DFT results

MgCd2S3 [P3m1]
functional: DFT-PBEsol
atomic volume: 24 Å3/atom

IrRu [P4/mmm]
functional: DFT-PBEsol
atomic volume: 14 Å3/atom

ZnMg [Pmma]
functional: MACE-MPA-0 (machine-learned potential)
atomic volume: 18 Å3/atom

CuIr [P-6m2]
functional: DFT-r2SCAN
atomic volume: 13 Å3/atom